low-cristobalite SiO2 (101) facet terminated by single silanols at 4.9/nm², O atom (in C3H9O3Si; bonded to C and Si; accepting an H bond from O; one of 3 alike) of the adsorbed product of the step O-H* + SiPh(OMe)3 → O-Si(OMe)3* + C6H6, adsorption density 0.61 nm⁻² by r2SCAN ΔSCF on r2SCAN+rVV10 geometries (remark: its lab check passed, but had no case like this; the product may have lower forms) → O 1s BE (vs. E_vac of the adsorbate-free surface, one-point calibration to experiment) 538.52 eV, ΔE_B(O 1s) relative to the substrate line 0.55 eV, initial-state component of the O 1s binding energy shift with respect to the substrate line 0.40 eV, O 1s XPS shift due to final-state effects, measured from the substrate's own peak 0.15 eV
amorphous Al2O3 with 7.2 OH groups/nm², surface O atom (bonded to H and Al, and to Hf of the adsorbate; 0.5 Å below the adsorbate-free surface's top heavy atom) beside reacted Hf(NEtMe)4 (turned into C12H33HfN4 (with H from the slab, on O)), adsorption density 0.45 nm⁻² by r2SCAN ΔSCF on r2SCAN+rVV10 geometries (remark: its lab check passed, but had no case like this; one small patch, and a learned potential made the glass; the surface is metastable, as it has a lower form; other products may be lower) → O 1s BE (vs. E_vac of the adsorbate-free surface, one-point calibration to experiment) 537.03 eV, ΔE_B(O 1s) relative to the substrate line 1.00 eV, initial-state component of the O 1s binding energy shift with respect to the substrate line 0.74 eV, O 1s XPS shift due to final-state effects, measured from the substrate's own peak 0.26 eV
hydroxylated monoclinic HfO2(-111), with 2.3 terminal OH and 2.3 bridging OH per nm², O atom (in C12H27HfO3; bonded to C and Hf, and to Hf of the surface; one of 2 alike) of the adsorbed product of the step O-H* + Hf(OtBu)4 → O-Hf(OtBu)3* + tBuOH, coverage 0.76 per nm² by PBEsol ΔSCF on r2SCAN+rVV10 geometries (remark: its lab check passed, but had no case like this; the product may have lower forms) → O 1s BE (vs. E_vac of the adsorbate-free surface, one-point calibration to experiment) 536.59 eV, ΔE_B(O 1s) relative to the substrate line 1.25 eV